PBEsol predicts that cubic SrTiO3 (space group Pm-3m, #221) (ε_biax = +2.4% in the (111) plane, all other strains zero) has an average distance from each atom to its closest neighbor of 2.136 Å, a smallest first-neighbour distance of titanium of 1.977 Å and a longest Ti bond length in the first coordination shell of 1.977 Å.

r2SCAN predicts that rhombohedral LaSn2BiO6 (space group R-3, #148) (+1.5% strain along [11-20], no Poisson relaxation) has an average distance from each atom to its closest neighbor of 2.175 Å, a smallest first-neighbour distance of tin of 2.218 Å and a longest Sn bond length in the first coordination shell of 2.239 Å.

HSE06 predicts that double perovskite NaLa2TaO6 (ε_biax = -1.5% in the (001) plane, all other strains zero) has an average distance from each atom to its closest neighbor of 2.081 Å, a smallest first-neighbour distance of oxygen of 1.969 Å and a longest O bond length in the first coordination shell of 1.989 Å.

r2SCAN predicts that cubic MoCr4Al (space group F-43m, #216) (+1.5% strain along [110], no Poisson relaxation) has an average distance from each atom to its closest neighbor of 2.514 Å, a smallest first-neighbour distance of aluminum of 2.787 Å and a longest Al bond length in the first coordination shell of 2.939 Å.

rev-vdW-DF2 predicts that rhombohedral Na2PdBr6 (space group R-3, #148) (at the lattice parameters of Na2PdCl6) has an average distance from each atom to its closest neighbor of 2.549 Å and a Br-site bond distance averaged over the first neighbor shell of 2.482 Å.

r2SCAN predicts that Y2C electride (space group R-3m, #166) (sheared by +3.38% between the [11-20] and [0001] axes) has an average distance from each atom to its closest neighbor of 2.482 Å, a smallest first-neighbour distance of carbon of 2.482 Å and a longest C bond length in the first coordination shell of 2.492 Å.

PBEsol predicts that cubic FeRh2Ge (space group Fm-3m, #225) (at the lattice parameters of FeCo2Ge) has an average distance from each atom to its closest neighbor of 2.453 Å and a ⟨d⟩ from the Rh site to its 8 NNs of 2.453 Å.

r2SCAN predicts that GaAl2Bi3 (space group P3m1) (on the lattice of GaAl2Sb3) has an average distance from each atom to its closest neighbor of 2.669 Å and a ⟨d⟩ from the Bi site to its 4 NNs of 2.670 Å.

r2SCAN gives trigonal ScPbIO6 (space group P312, #149) (remark: doubtful: two programs disagree under PBEsol) an average distance from each atom to its closest neighbor of 1.986 Å.

HSE06 gives CaHfN2O8 (space group P-3) (on the lattice of SrHfN2O8) an average distance from each atom to its closest neighbor of 1.528 Å and a ⟨d⟩ from the Ca site to its 12 NNs of 2.812 Å.

r2SCAN predicts that tetragonal Ti3Au5 (space group P4/mmm, #123) (sheared by +1.5% between the [001] and [100] axes) has an average distance from each atom to its closest neighbor of 2.791 Å, a smallest first-neighbour distance of titanium of 2.785 Å and a longest Ti bond length in the first coordination shell of 2.953 Å.

r2SCAN gives antiperovskite Ba3SnO (+3% strain along [001], no Poisson relaxation) an average distance from each atom to its closest neighbor of 2.975 Å, a smallest first-neighbour distance of barium of 2.732 Å and a longest Ba bond length in the first coordination shell of 2.814 Å.

HSE06 predicts that monoclinic Ba2SiO4 (space group P2_1/m, #11) (ε_biax = -3.6% in the (100) plane, all other strains zero) has an average distance from each atom to its closest neighbor of 1.913 Å, a smallest first-neighbour distance of silicon of 1.628 Å and a longest Si bond length in the first coordination shell of 1.631 Å.

r2SCAN predicts that tetragonal Ti4AuAl3 (space group P4/mmm, #123) (at the lattice parameters of Ti4AuIn3) has an average distance from each atom to its closest neighbor of 2.946 Å and a ⟨d⟩ from the Al site to its 12 NNs of 2.965 Å.

r2SCAN predicts that orthorhombic InB6N4As3 (space group Imm2, #44) (at the lattice parameters of InB6N4P3) has an average distance from each atom to its closest neighbor of 1.775 Å and a ⟨d⟩ from the As site to its 4 NNs of 1.939 Å.

HSE06+D3 predicts that orthorhombic CBr2Se4 (space group Pna2_1, #33) (+1.5% strain along [010], no Poisson relaxation) has an average distance from each atom to its closest neighbor of 2.114 Å, a smallest first-neighbour distance of carbon of 1.829 Å and a longest C bond length in the first coordination shell of 1.849 Å.